Simulation summary

- HfTi2Te6 (P-31m): rVV10 heat of formation -0.68 eV atom⁻¹
- KMnSe2 (I-4m2, no. 119): DFT (PBEsol) heat of formation -0.62 eV atom⁻¹
- Mg2Cd2Se3S (P1, no. 1): DFT (PBEsol) heat of formation -0.87 eV atom⁻¹
- Si2GeGa (Cm, no. 8): r2SCAN meta-GGA heat of formation 0.28 eV atom⁻¹
- Hf3ZnAl3Si2 (P-62m, no. 189): HSE06 hybrid DFT (remark: doubtful: it includes the strain energy of another functional's geometry) heat of formation -0.47 eV atom⁻¹
- AlZrCN (R3m, no. 160): r2SCAN+rVV10 heat of formation -0.97 eV atom⁻¹
- kyawthuite (SbBiO4): DFT-LDA (remark: doubtful: it includes the strain energy of another functional's geometry) heat of formation -1.71 eV atom⁻¹
- TiIrAgGa (F-43m, no. 216): WC heat of formation -0.38 eV atom⁻¹
- CaCu2O3 (Pmmn, no. 59): r2SCAN meta-GGA heat of formation -1.54 eV atom⁻¹
- Ba2N2Cl (C2/c, no. 15): BEEF-vdW heat of formation -1.31 eV atom⁻¹
- Hf4Ta3WSi4 (I-42m, no. 121): DFT (PBEsol) heat of formation -0.68 eV atom⁻¹
- ordered SnS1.5Se0.5 (C2/m, no. 12): r2SCAN+rVV10 heat of formation -0.55 eV atom⁻¹
- CsRb2Bi (Fm-3m): PET-OMat-S (machine-learned potential) heat of formation -0.32 eV atom⁻¹
- Ti3RuZn4 (P4/mmm, no. 123): HSE06 hybrid DFT heat of formation -0.28 eV atom⁻¹
- Nb6CN5 (Amm2): optB88-vdW (remark: doubtful: it includes the strain energy of another functional's geometry) heat of formation -1.21 eV atom⁻¹
- CsRbPb2Br6 (Pmn21): rMS-RPBEl (remark: doubtful: it relaxed to a cell whose proportions differ from the given one's by over 8%) heat of formation -1.28 eV atom⁻¹
- Ti2H (C2/m): DFT (PBEsol) (remark: doubtful: it relaxed to a cell whose proportions differ from the given one's by over 8%) heat of formation -0.26 eV atom⁻¹
- LuAgSn (P63mc, no. 186): DFT (PBEsol) heat of formation -0.57 eV atom⁻¹
- Ba2AuO2Br (R-3m, no. 166): DFT-LDA (remark: doubtful: it includes the strain energy of another functional's geometry) heat of formation -2.17 eV atom⁻¹
- Mn5HgS2Te4 (P3m1, no. 156): PET-OMat-S (machine-learned potential) (remark: not the ground state) heat of formation -0.19 eV atom⁻¹
- ordered AlAs0.25Sb0.75 (P3m1, no. 156): LAK (remark: doubtful: it includes the strain energy of another functional's geometry) heat of formation -0.27 eV atom⁻¹
- Sc3NiPt2 (P-3m1, no. 164): DFT (PBEsol) heat of formation -0.98 eV atom⁻¹
- K2InBiBr6 (R3, no. 146): revTPSS (remark: doubtful: it includes the strain energy of another functional's geometry) heat of formation -1.24 eV atom⁻¹
- NbSiC (P4/nmm, no. 129): mBEEF heat of formation -0.03 eV atom⁻¹
- NaCuSe (P-6m2): vdW-DF heat of formation -0.66 eV atom⁻¹
- Mo7Cu (P4/mmm, no. 123): DFT (PBEsol) heat of formation 0.16 eV atom⁻¹
- NbMoCu6 (P4/mmm, no. 123): SOGGA heat of formation 0.21 eV atom⁻¹
- Zn4Hg2Se4TeS (Cm, no. 8): rMS-RPBEl (remark: doubtful: it includes the strain energy of another functional's geometry) heat of formation -0.40 eV atom⁻¹
- SbTe2 (C2/m, no. 12): DFT (PBEsol) heat of formation -0.06 eV atom⁻¹
- Sc2HfN (Immm, no. 71): PET-OMat-S (machine-learned potential) heat of formation -0.93 eV atom⁻¹
- Pb3STe2 (P-3m1, no. 164): DFT (PBEsol) heat of formation -0.42 eV atom⁻¹
- antiperovskite Mg3NSb: DFT-LDA heat of formation -0.78 eV atom⁻¹